Computed values

compound	space group	case	method	atomic volume [Å³/atom]
PtMoTe4	P-6m2, hexagonal	-2% (0001) biaxial strain	rev-vdW-DF2	25.1
PbSiP2	R3m	-	PBE+rVV10L	26.4